DFT results

formula, space group, method, formation energy [eV per atom]
MoPtAg2Te6, P21/m, r²SCAN+rVV10, -0.11